Simulation summary

Within r²SCAN, the LaPt₂Sb₂(001) surface in P2₁/m, monoclinic (La-terminated, with Sb beneath) is found to have an E_vac − E_F of 2.54 eV.
The (100) surface of EuPdH3 in Pm-3m (ending in PdH2 over EuH) was studied in r²SCAN, where its E_vac − E_F equals 4.76 eV.
Within r²SCAN, the (111) surface of ZrIr in Pm-3m (ending in half a plane of Ir over Zr) is found to have an E_vac − E_F of 3.76 eV.
Within r²SCAN, the D0c Pt₃Al(001) surface (terminated by 2 Pt, with PtAl beneath) is found to have an E_vac − E_F of 5.14 eV.
Within r²SCAN, the Y₃Mg₃Ir₂Pt(0001) surface in P6̄2m, hexagonal (Y₃Pt-terminated, with Mg₃Ir₂ beneath) is found to have an E_vac − E_F of 3.26 eV.
The (110) surface of UNi4Sn in F-43m (ending in 2 Ni over UNi2Sn) was studied in r²SCAN, where its E_vac − E_F equals 4.43 eV.
The (001) surface of La6N3SeS2 in C2/m (ending in half a plane of Se over La) was studied in r²SCAN, where its E_vac − E_F equals 2.75 eV.
Within r²SCAN, the La₂Pt₃Al₄Si₂(001) surface in Cmmm, orthorhombic (Pt₂Al₂Si₂-terminated, with La₂PtAl₂ beneath) is found to have an E_vac − E_F of 4.89 eV.
the VFe₄AlSi₂(0001) surface in R3̄m, rhombohedral (terminated by a half-occupied layer of Fe, with Si beneath) was studied in r²SCAN, where its E_vac − E_F equals 4.51 eV.
Within r²SCAN, the Y₆GaAl₂(110) surface in Immm, orthorhombic (Y-terminated, with 2 Y beneath) is found to have an E_vac − E_F of 2.97 eV.
the Mn₂Co₄GaSi(112̄0) surface in R3̄m, rhombohedral (Mn₂Co₄GaSi-terminated, with Mn₂Co₄GaSi beneath) was studied in r²SCAN, where its E_vac − E_F equals 4.77 eV.
The (001) surface of Bi3PdO7 in C2221 (ending in 2 O over BiPd) was studied in r²SCAN, where its E_vac − E_F equals 5.38 eV.
the GdAu₂Si₂(101) surface in I4/mmm, tetragonal (Gd-terminated, with Au beneath) was studied in r²SCAN, where its E_vac − E_F equals 2.74 eV.
the Mg₃Au(101̄1) surface in P3̄c1, trigonal (Au-terminated, with Mg beneath) was studied in r²SCAN, where its E_vac − E_F equals 3.70 eV.
the C16 Zr₂Ni(110) surface in I4/mcm, tetragonal (terminated by 2 Zr, with Zr beneath) was studied in r²SCAN, where its E_vac − E_F equals 3.41 eV.
Within r²SCAN, the MnV₃(PO₄)₄(011) surface in Pm, monoclinic (O-terminated, with O, P, 2 O and V beneath) is found to have an E_vac − E_F of 6.15 eV.
Within r²SCAN, the FePt₄(101) surface in I4/m, tetragonal (Fe-terminated, with Pt beneath) is found to have an E_vac − E_F of 4.48 eV.
Within r²SCAN, the YMnRuGe₂(101) surface in I4̄m2, tetragonal (Y-terminated, with Ru beneath) is found to have an E_vac − E_F of 2.85 eV.
the Nd₂CdGe₂(201) surface in P4/mbm, tetragonal (Ge-terminated, with Nd beneath) was studied in r²SCAN, where its E_vac − E_F equals 3.61 eV.
the NbAs(101̄1) surface in P6̄m2, hexagonal (Nb-terminated, with As beneath) was studied in r²SCAN, where its E_vac − E_F equals 3.66 eV.
Within r²SCAN, the Zr₅GeSb₃(101̄1) surface in P6₃/mcm, hexagonal (terminated by a half-occupied layer of Zr₂Ge, with Sb beneath) is found to have an E_vac − E_F of 3.88 eV.
the YZnSn₂(112) surface in P4/nmm, tetragonal (Sn-terminated, with Y₂Zn₂Sn₂ beneath) was studied in r²SCAN, where its E_vac − E_F equals 4.03 eV.
The (110) surface of PdH in Fm-3m (ending in PdH over PdH) was studied in r²SCAN, where its E_vac − E_F equals 4.50 eV.
Within r²SCAN, the (101) surface of BaRu2P2 in I4/mmm (ending in P over Ru) is found to have an E_vac − E_F of 4.21 eV.
The (111) surface of orthorhombic Mn2B in Fddd (ending in Mn over 2 Mn) was studied in r²SCAN, where its E_vac − E_F equals 4.11 eV.
The (001) surface of La2Al3Ge4 in Cmce (ending in half a plane of Al over Ge) was studied in r²SCAN, where its E_vac − E_F equals 3.80 eV.
Within r²SCAN, the (011) surface of W3O7(PO4) in P212121 (ending in WO (out of WO2) over O (out of WO2) and OP) is found to have an E_vac − E_F of 6.33 eV.
The (001) surface of Sm2BiO2 in I4/mmm (ending in Bi over Sm) was studied in r²SCAN, where its E_vac − E_F equals 4.97 eV.
the Ta₃ZnN(001) surface in Cmcm, orthorhombic (Ta-terminated, with N beneath) was studied in r²SCAN, where its E_vac − E_F equals 3.84 eV.
Within r²SCAN, the Ca₂NiSn₆(001) surface in Amm2, orthorhombic (Ca-terminated, with Sn beneath) is found to have an E_vac − E_F of 2.48 eV.
Within r²SCAN, the Fe₃Ir(100) surface in Fm3̄m, cubic (FeIr-terminated, with 2 Fe beneath) is found to have an E_vac − E_F of 4.26 eV.
the Mg₅Pt₄Au(100) surface in P4/mmm, tetragonal (terminated by Pt (out of Pt₄Au), with 3 Mg (out of 5 Mg) and Pt₄Au beneath) was studied in r²SCAN, where its E_vac − E_F equals 3.95 eV.